Within HSE06, a Si dangling bond (backed by three Si, a centre of the Pb family) near the interface of SiO2 on Si0.75Ge0.25(110) strained to Si (0.8 Å into the Si0.75Ge0.25 from interface 2) (remark: one site in one model; this method failed its lab check on Si and SiC) is found to have a vertical charge transition level above the Si$_{0.75}$Ge$_{0.25}$ VBM (charge 0 → -1) of 1.14 eV, a Franck-Condon shift in the final state of the 0 → -1 charge transition of 0.29 eV, a vertical charge transition level above the Si$_{0.75}$Ge$_{0.25}$ VBM (charge -1 → 0) of 0.47 eV, a Franck-Condon shift in the final state of the -1 → 0 charge transition of 0.38 eV and a mass-weighted displacement ΔQ between charge states 0 and -1 of 2.8 amu^½ Å. a Si vacancy near the interface of HfO2/SiO2 on Si0.75Ge0.25(001) strained to Si (1.7 Å into the Si0.75Ge0.25 from interface 1, the upper (001) face of Si0.75Ge0.25 against SiO2, at a site bonded to 1 Ge + 3 Si) was studied in HSE06 (remark: one site in one model; one charge is only metastable; a nearby site is lower; a lower state of another sort isn't counted; includes a wider rearrangement of the stack; this method missed its lab check; includes rebonding), where its vertical charge transition level above the Si$_{0.75}$Ge$_{0.25}$ VBM (charge +1 → 0) equals 0.41 eV, its Franck-Condon shift in the final state of the +1 → 0 charge transition equals 0.71 eV and its mass-weighted displacement ΔQ between charge states +1 and 0 equals 16.4 amu^½ Å.